Sb2OSe2 in C2/m, No. 12, scheme: MBD-FI, parts: layers / HSE06 without dispersion (on r2SCAN+rVV10's structures) / exfoliation energy (HSE06, no vdW correction): 3.9 meV/Å²
Sn2O3 in R-3, scheme: MBD-FI, parts: layers / HSE06 without dispersion (on r2SCAN+rVV10's structures) / exfoliation energy (HSE06, no vdW correction): -1.3 meV/Å²
calcium hydride bromide in P4/nmm, No. 129, scheme: MBD-FI, parts: layers / HSE06 without dispersion (on r2SCAN+rVV10's structures) / exfoliation energy (HSE06, no vdW correction): -1.6 meV/Å²